Simulation summary

| Formula | System | Method | Remark | Vertical level above valence band of Si0.5Ge0.5 (charge -2 to -3) [eV] | Relaxation energy after the vertical transition (charge -2 to -3) [eV] | Vertical level above valence band of Si0.5Ge0.5 (charge -3 to -2) [eV] | Relaxation energy after the vertical transition (charge -3 to -2) [eV] | Mass-weighted displacement ΔQ between the charge states (-2/-3) [amu^½ Å] |
|---|---|---|---|---|---|---|---|---|
| Si vacancy near the SiO<sub>2</sub> interface with fully relaxed (001)-oriented Si<sub>0.5</sub>Ge<sub>0.5</sub> | 8.9 Å into the Si0.5Ge0.5 from interface 2, at a site bonded to 2 Ge + 2 Si | HSE06 | one site in one model; one charge is only metastable; a nearby site is lower; a lower state of another sort isn't counted; this method missed its lab check; includes rebonding | 1.33 | 0.29 | 0.85 | 0.19 | 10.2 |